r2SCAN+rVV10 run on Ce₂OSBr₂ (space group Pmc2₁) finished: distance to the next valence band of its spin = 0.00 eV
r2SCAN+U+rVV10 run on In₂CrTiF₈ (space group P-1) finished: distance to the next valence band of its spin = 0.08 eV
r2SCAN+U+rVV10 run on Rb₂Cu₂MnCl₆ (space group C2/m) finished: distance to the next valence band of its spin = 0.00 eV
r2SCAN+U run on BiNiSbO₆ (space group P4₂nm) finished: distance to the next valence band of its spin = 0.00 eV
r2SCAN run on BaCuO₂ (space group Cmcm) finished: distance to the next valence band of its spin = 0.21 eV
r2SCAN+rVV10 run on FrCmPo₂ (space group R-3m) finished: distance to the next valence band of its spin = 0.01 eV
r2SCAN+U run on FeP2O7 (space group P-1) finished: distance to the next valence band of its spin = 0.15 eV
r2SCAN+rVV10 run on Cs₂MnRhS₄ (space group C2/c) finished: distance to the next valence band of its spin = 0.00 eV
r2SCAN+rVV10 run on Cs2NiP2S6 (space group P21/c) finished: distance to the next valence band of its spin = 0.03 eV
r2SCAN+U run on RbCeZn₂Cl₈ (space group R-3) finished: distance to the next valence band of its spin = 0.86 eV, distance to the valence top of the other spin = 0.86 eV
r2SCAN+U run on Dy2VO5 (space group P21/c) finished: distance to the next valence band of its spin = 0.00 eV
r2SCAN run on PuTaN₃ (space group Pnma) finished: distance to the next valence band of its spin = 0.07 eV
r2SCAN+U run on Na₂Ni(SeO₃)₂ (space group P-3) finished: distance to the next valence band of its spin = 0.05 eV
r2SCAN+rVV10 run on Ba2MnAlS5 (space group Cmc21) finished: distance to the next valence band of its spin = 0.66 eV
r2SCAN run on Ba₂OsO₅(OH) (space group Cm) finished: distance to the next valence band of its spin = 1.57 eV
r2SCAN run on Na₃Mn₂InS₆ (space group P-1) finished: distance to the next valence band of its spin = 0.32 eV